Simulation summary

According to r2SCAN, scandium trialuminide [R-3m] has a bare intraband plasma frequency ħω_p of 4.17 eV, a lowest unscreened intraband plasma energy over electric-field directions of 3.82 eV, an energy of the lowest plasmon mode of 15.56 eV, a percentage of solar radiation absorbed by an opaque slab of 38 %, a visible light transmittance of a 10 nm film of 15 % and a spectral width of the indefinite-permittivity range of 0.00 eV. At the r²SCAN+rVV10 level, Sr₂La₄Sb₃O₂ [I4/mmm] shows a 5d orbital population per La atom (occupied states) of 1.9, a DOS-weighted average of E − E_F over occupied La 5d states of -2.73 eV, a 4f orbital population per La atom (occupied states) of 0.2, a DOS-weighted average of E − E_F over occupied La 4f states of -2.76 eV, a 5s orbital population per Sb atom (occupied states) of 1.6 and a DOS-weighted average of E − E_F over occupied Sb 5s states of -9.35 eV. At the HSE06 level, SrCu₂O₄ [I4₁/a] shows a calculated band gap E_g of 2.31 eV. At the r2SCAN level, Cr₅Ge₃C [P6₃/mcm] shows an average net Bader charge per Cr atom of 0.83 e, an average net Bader charge per Ge atom of -0.91 e and an average net Bader charge per C atom of -1.42 e.